Calculated properties

* RbLi2As [R-3m]: DFT-LDA (remark: without LO-TO splitting) highest phonon wavenumber at q = 0 (without LO–TO splitting) 444 cm-1
* C₆Br₄O₆Ru₂ [C2/m, monoclinic], under 2 GPa: rVV10 (remark: without LO-TO splitting) highest phonon wavenumber at q = 0 (without LO–TO splitting) 2093 cm-1
* Cu3InC [Pm-3m]: HSE (remark: without LO-TO splitting) highest phonon wavenumber at q = 0 (without LO–TO splitting) 547 cm-1
* ordered GaP₀.₈As₀.₂ [I4̄m2, tetragonal]: DFT-LDA (remark: without LO-TO splitting) highest phonon wavenumber at q = 0 (without LO–TO splitting) 388 cm-1
* hexagonal magnesium boronitride, under 8 GPa: GGA-PBEsol (remark: without LO-TO splitting) highest phonon wavenumber at q = 0 (without LO–TO splitting) 1863 cm-1
* Al₃NPAs [Imm2, orthorhombic]: GGA-PBEsol (remark: without LO-TO splitting) highest phonon wavenumber at q = 0 (without LO–TO splitting) 508 cm-1
* ordered Cd₀.₇₅Zn₀.₂₅Te [Amm2, orthorhombic]: vdW-DF-C09 (remark: without LO-TO splitting) highest phonon wavenumber at q = 0 (without LO–TO splitting) 179 cm-1
* FePt2Sb [I4/mmm]: SevenNet-l3i5 (machine-learned potential) (remark: without LO-TO splitting) highest phonon wavenumber at q = 0 (without LO–TO splitting) 184 cm-1